crystal	method	remark	ω_max(Γ) [1/cm]
B1 NdTe	r²SCAN+rVV10	without LO-TO splitting	152